Simulation summary

Calculations on an O atom (bonded to 1 H at 0.98 Å, 1 Al at 1.97 Å and 1 In at 2.06 Å; bonded to the added H; 2.0 Å into the amorphous In3GaZn2O8 from the interface) at an O vacancy with added H (charge +3; 2.2 Å into the amorphous In3GaZn2O8 from the interface) in a stack of a-Al₂O₃-coated a-In₃GaZn₂O₈ with r2SCAN ΔSCF on HSE06 geometries (remark: atoms' shifts narrowly missed their lab check; one small model of the interface; includes a wider rearrangement of the stack; atoms move off their sites; the passivant doesn't stay bonded at the defect) yield an O 1s core-level shift with respect to the mean binding energy in the interior of a-In₃GaZn₂O₈ without the defect of 2.45 eV.

With PBEsol, we obtain for perovskite SrZrO3 ((110) film at 0% biaxial strain, space group P-1, pseudocubic axes a ≤ b) (remark: the same calculation in PBEsol on the r2SCAN+rVV10 structure missed its lab check) an ε_∞ along a of 4.65, a bb component of the electronic dielectric tensor of 4.68 and a high-frequency relative permittivity parallel to the c axis of 4.68.

With rev-vdW-DF2//r2SCAN+rVV10, we obtain for NEt3 adsorbed on amorphous SiO2 with 4.1 F per nm² (coverage 0.69 per nm², intact) (remark: not checked against measurements; one small patch, and a learned potential made the glass; the surface is metastable, as it has a lower form) an adsorption energy E_ads (negative = exothermic) of -0.52 eV.

With scalar-relativistic r2SCAN, we obtain for an isolated neutral Ti–La atom pair (lowest electronic state found) an energy of the next electron configuration found above the lowest at 1.5 Å separation of 0.23 eV, an energy of the next electron configuration found above the lowest at 1.6 Å separation of 0.01 eV, an energy of the next electron configuration found above the lowest at 1.8 Å separation of 0.34 eV and an energy of the next electron configuration found above the lowest at 2.2 Å separation of 0.04 eV.

With rev-vdW-DF2, we obtain for CH3CHOH adsorbed on Ru(0001) precovered with 1.3 PhEt per nm² (1.59 nm² cell, PhEt: ethylbenzene) (remark: this method missed its lab check on clean surfaces; the clean surface's cell may differ in width) a ΔΔE_ads vs. clean surface (positive = weaker binding) of 0.19 eV.

Calculations on the reaction O-H* + MoCl5 → O-MoCl4* + HCl at a full inhibitor layer of trimethoxy(propyl)silane (bound by Si(nPr)(OMe)3 + H* → SiC5H13O2* + CH4O; 1.8 per nm²) on TiN(111) ending in a complete oxygen layer at the would-be nitrogen sites, with every third O atom bonded to H (1.62 nm² cell, gas at 10 Pa) with transition-state theory on r2SCAN+rVV10 (remark: not checked against measurements; each molecule is taken to wait as the bound ion; from a constrained structure, not a true saddle; the adsorbed precursor is ionized, so this holds only at about one per cell; with estimated vibrations) yield a base-10 logarithm of the per-site net rate in s⁻¹ at 250 °C, assuming no competing reactions of 4.0, a base-10 logarithm of the per-site net rate in s⁻¹ at 400 °C, assuming no competing reactions of 4.1 and a base-10 logarithm of the per-site net rate in s⁻¹ at 550 °C, assuming no competing reactions of 4.0.

Calculations on an N dangling bond bonded to two Al and one Ga, close to the interface of SiO₂ on polar Al₀.₂₅Ga₀.₇₅N faces (1.0 Å into the Al0.25Ga0.75N from interface 2, the N face, (000-1), of Al0.25Ga0.75N against SiO2, Fermi level at the VBM of Al0.25Ga0.75N, against H2 molecules) with r²SCAN (remark: one site in one model; not checked against measurements) yield a formation energy of the charge state 0 defect from the hydrogen-passivated site of 2.43 eV and a formation energy of the charge state -1 defect from the hydrogen-passivated site of 3.70 eV.

Calculations on the gas-phase reaction SnEt4 + HF → SnEt3F + C2H6 with CCSD(T)//PBE0-D3(BJ) (remark: not checked against measurements; the barrier from the reactants' complex may be much higher) yield an enthalpy of activation at 298 K (one step, relative to separated reactants) of 93.8 kJ/mol.

Calculations on Cl_Si in Ti₅Si₃(0001) (Si/Ti-terminated, site depth 2.6 Å) with r2SCAN+rVV10 on rescaled rev-vdW-DF2 geometries (remark: the same calculation in rev-vdW-DF2 missed its lab check on pure metals; the slab may have a lower magnetic state) yield an E_f(Cl_Si) vs. HCl(g) − 0.5 H₂(g) and solid Si of 2.21 eV and an energy change on moving the impurity to this site from an equivalent site 5.1 Å below the surface of -0.03 eV.

Calculations on an O atom (bonded to 4 In; 3.26 Å from the defect) at interstitial H (charge +1; as a hydroxyl; nearest metals In at 2.6 Å, In at 2.6 Å, In at 3.0 Å, Ga at 3.2 Å and In at 3.8 Å) in amorphous In-Ga-Zn oxide (In:Ga:Zn = 3:1:1) with r²SCAN (remark: such values missed their lab check; a learned potential made the glass) yield a ¹⁷O quadrupole coupling C_Q (eQV_zz/h) of -1.36 MHz and an asymmetry η_Q of the quadrupole coupling tensor of 0.35.

With CCSD(T)//ωB97X-D3(BJ), we obtain for the gas-phase electron-impact dissociative ionization e + BFI₂ → BFI⁺ + I + 2e (remark: not checked against measurements) a reaction threshold energy from thermochemistry at 0 K of 10.72 eV.

With LAK on r2SCAN geometries, we obtain for an O atom (bonded to 1 In, 1 Ga and 1 Zn; 3.16 Å from the defect) at interstitial H (charge -1; as a hydroxyl; nearest metals In at 2.5 Å, In at 2.6 Å, In at 2.8 Å, Zn at 2.8 Å and Ga at 3.0 Å) in a-InGaZnO (In:Ga:Zn = 1:1:2) (remark: such values missed their lab check; a learned potential made the glass; metals trap two of the electrons, and in HSE06 such forms are almost never as stable as charge +1; includes a lasting rearrangement of the glass) a ¹⁷O quadrupole coupling C_Q (eQV_zz/h) of 4.56 MHz.

Calculations on one Sb atom on a free-standing graphene membrane with a F-terminated nanopore made by removing one six-membered ring, with 6 rim atoms bearing one F each with rev-vdW-DF2 on r2SCAN+rVV10 geometries (remark: not checked against measurements; a trap on the path costs more to leave; the highest hop lies on one face, not in the crossing; assumes that the spin changes freely) yield a penetration barrier through the sheet from the landing site of 1.30 eV.

Calculations on 1T-PtSe₂ monolayer, free-standing, with one top-side Se point vacancy and one Cr atom with RPBE on r2SCAN+rVV10 geometries (remark: not checked against measurements) yield an E_a for penetration of the sheet from above, from the landing site of 1.78 eV and a through-sheet diffusion barrier from below, starting at the landing site of 0.28 eV.

With HSE06 on r2SCAN geometries, we obtain for a Ga atom (bonded to 5 O at 1.80 to 2.22 Å) in am-Ga₂O₃ (defect-free, quenched sample 3) (remark: such values missed their lab check; a learned potential made the glass) a C_Q (e²qQ/h) of ⁷¹Ga of 24.5 MHz.

Calculations on aqueous Si-O hydrolysis of low-k OSG (cluster model Si(CH₃)₂F-OSiH₃) (3 further explicit waters, in pure water, associative path) with LC-ωPBE-D3(BJ)/SMD//B3LYP-D4 (remark: this method missed its lab check) yield a ΔG(separated reactants → reactant complex) at 25 °C of 27.3 kJ/mol, a free energy of TS1 with respect to the isolated reactants at 25 °C (Si–O formation with 2 H transfers) of 104.4 kJ/mol, a ΔG(INT) vs. separated reactants (adduct, 25 °C) of 93.9 kJ/mol and a Gibbs energy ΔG of the post-reactive complex relative to the reactants at infinite separation (25 °C) of 28.9 kJ/mol.

Calculations on an O atom (bonded to 2 In and 1 Zn at 1.93 to 2.12 Å) in am-InGaZnO₄ (defect-free, quenched sample 2) with HSE06 on r2SCAN geometries (remark: such values missed their lab check; a learned potential made the glass) yield a ¹⁷O quadrupole coupling C_Q (eQV_zz/h) of 5.43 MHz.

With r2SCAN+rVV10, we obtain for a freestanding ZrO₂ membrane with (110) faces and 8 cation layers, derived from the monoclinic P21/c polymorph (with 3 × (O replaced by 2 F) on each face per 39 Å² cell) (remark: not checked against measurements) a ⟨d_bond⟩ in cation layer 1 from the surface (both faces averaged) of 2.064 Å, a ⟨d_bond⟩ in cation layer 2 from the surface (both faces averaged) of 2.146 Å, a ⟨d_bond⟩ in cation layer 3 from the surface (both faces averaged) of 2.138 Å and a ⟨d_bond⟩ in cation layer 4 from the surface (both faces averaged) of 2.143 Å.

Calculations on the gas-phase reaction Al(N(CH3)2)2(hfac) → Al(N(CH3)2)(hfac) + N(CH3)2 (hfac: hexafluoroacetylacetonate) with ωB97M(2)//PBE0-D3(BJ) (remark: not checked against measurements) yield a reaction enthalpy at 298 K of 297.7 kJ/mol.

Calculations on gaseous MoCpF2 (name: (cyclopentadienyl)difluoromolybdenum) with ωB97X-D3(BJ) (remark: a ground state's spin is unsure) yield a Hirshfeld atomic charge of Mo of 0.64 e, a q_Hirshfeld(Cp) of 0.03 e, a Hirshfeld partial charge on each fluorine atom of -0.33 e, a Mo Hirshfeld spin population of 2.53, a sum of Hirshfeld atomic spin populations over the Cp ligand of 0.22 and a per-atom F Hirshfeld spin population of 0.13.

Calculations on PdSi (space group Pnma) (0.2 at.% excess Si) with RPBE + transition-state theory with r2SCAN vibrations (remark: the same calculation in r2SCAN missed its lab check on diffusion in compounds; a lower path may exist) yield a local Arrhenius slope −k_B ∂ln D/∂(1/T) at 300 °C for net-transport, non-tracer D of whole formula units along c of 2.11 eV, a base-10 logarithm of the formula-unit diffusion coefficient for net, non-tracer transport parallel to c, in cm²/s, at 100 °C of -30.7, a base-10 logarithm of the formula-unit diffusion coefficient for net, non-tracer transport parallel to c, in cm²/s, at 300 °C of -20.4 and a base-10 logarithm of the formula-unit diffusion coefficient for net, non-tracer transport parallel to c, in cm²/s, at 400 °C of -17.6.

Calculations on one Ta atom on free-standing 1L 1H-MoS₂ with a 21.8°-misoriented 5-7 tilt boundary with Mo-Mo bonds (where it lands) with r2SCAN+rVV10 yield a Ta Bader charge of 1.20 e, a Hirshfeld spin moment of Ta of 0.00 Bohr magnetons, a total spin moment of the cell of 1 Bohr magnetons, a minimum Ta–S distance of 2.36 Å and a minimum Ta–Mo distance of 2.50 Å.

With PBEsol, we obtain for SrTiO₃ (perovskite, 8 f.u. cell, 4 Ba in place of Sr) (one quasi-random cell, (001) film clamped to the lattice of SrVO3, space group P42mc) (remark: not checked against measurements; for one orientation of the dopants) a frequency of the lowest optical mode at Γ in the 40-atom cell without LO-TO splitting of 80 cm⁻¹ and a highest zone-centre optical phonon frequency in the 40-atom cell without LO-TO splitting of 835 cm⁻¹.

Calculations on Cr-doped monoclinic ZrO₂ (P21/c) with Cr on 12.5% of cation sites and charge-compensating vacancies on 3.12% of O sites (stress-free, one quasi-random Zr28Cr4O62 cell) with r²SCAN (remark: not checked against measurements) yield an energy relative to the polar orthorhombic Pca2_1 phase of -55.6 meV per formula unit.